compound, space group, method, result
Fe2Co2Pt3, "I4mm, no. 107", DFT-PBE, volume per atom 13.4 Å³/atom
HfZrTa2S8, "P2/m, no. 10", PBE+D3(BJ), shortest bond length from S to its first coordination sphere 2.465 Å; maximum first-shell bond length around sulfur 2.550 Å